At the r2SCAN meta-GGA level, the Mg-Ag-In compound Mg₅AgIn₆ (Immm, No. 71) shows a compression modulus of 51 GPa.